Simulation summary

DFT-LDA run on RbK₂P (Fm3̄m) (remark: doubtful) finished: mh* (harmonic average over directions) = 0.971 mₑ
r2SCAN meta-GGA run on Rb₃AgO₂ (Ibam) (remark: doubtful) finished: mh* (harmonic average over directions) = 4.071 mₑ